Simulation summary

| Compound | Symmetry | Functional | Real dielectric function ε_1(633 nm) | Imaginary part of the relative permittivity at 633 nm |
|---|---|---|---|---|
| Ga2Ba3Ge3 | #63 | r2SCAN | 12 | 17 |